MACE-MPA-0 (machine-learned potential) run on MgAu2Se4 (I41/a) (remark: without LO-TO splitting) finished: maximum zone-center phonon frequency (no LO-TO splitting) = 206 cm^-1
PET-MAD-S 1.6 (machine-learned potential) run on ordered W1.5Mo1.5AlC2 (P3m1) finished: Voigt–Reuss–Hill shear modulus = 99.53 GPa, isotropic Young's modulus in the Voigt–Reuss–Hill (VRH) scheme = 260.1 GPa, c11 = 314.4 GPa, c12 = 141.3 GPa, c13 = 183.9 GPa, c33 = 403.4 GPa